Computed values

r2SCAN shifted to the HSE06 gap gives orthorhombic CsNb4Cl11 in Pmma a coefficient of direct absorption for 589 nm light of 2.4 per μm. r2SCAN with spin–orbit coupling gives hexagonal ScCo3B2 in P6/mmm a Sc orbital magnetic moment (spin quantization axis along c) of -0.001 μB, a Co orbital magnetic moment (spin quantization axis along c) of 0.018 μB and an orbital magnetic moment of scandium with spins along [120] of -0.002 μB.